Calculated properties

At the detailed balance with unit sticking on RPBE//rev-vdW-DF2 level, AlHF2 surface species on a NiAl(100) slab with aluminum termination (remark: the same calculation in rev-vdW-DF2 missed its lab check on binding energies) shows a log10 of the rate constant for desorption in s⁻¹ at 200 °C of -2.2, a log10 of the rate constant for desorption in s⁻¹ at 300 °C of 1.2 and a log10 of the rate constant for desorption in s⁻¹ at 400 °C of 3.5.
According to r²SCAN, Hf on Y's site next to interstitial O in cubic Y2O3 in Ia-3 (charge -1, C1 symmetry, local vibrational mode: the 2nd highest of 3) (remark: its lab check passed, but had no case like this; may lie within the host's longitudinal optical band) has a ν_harm(¹⁸O) − ν_harm(¹⁶O) for isotopic substitution of the defect O of -5.6 cm^-1 and a Δω_harm (¹⁶O → ¹⁸O, one O at 2.49 Å from the defect O) of -6.2 cm^-1.
According to B3LYP-D4/C-PCM with 12 explicit outer waters, aqueous [SnI(H2O)5]⁺ (pentagonal pyramidal, singlet) has an average Sn–I bond length of 2.975 Å, an average Sn–OH₂ bond length of 2.658 Å, a number of hydrogen bonds donated to outer-sphere water molecules of 10 and a no. of H-bonds accepted from outer H₂O of 7.
At the TASK on r²SCAN+rVV10 geometries level, a shorted capacitor of polar (Pca21) Hf0.5Zr0.5O2 (111) between Pt(111) electrodes (6 cation planes thick, ordered alloy, fcc Pt strained to fit the film, abrupt single-domain model, polarization counted from cubic fluorite, with 1/2 O added for each outermost cation at its top interface) (remark: not checked against measurements; an electrode reconstructed) shows a Φ_Bn(P↑) − Φ_Bn(P↓), averaged over both interfaces of 0.36 eV.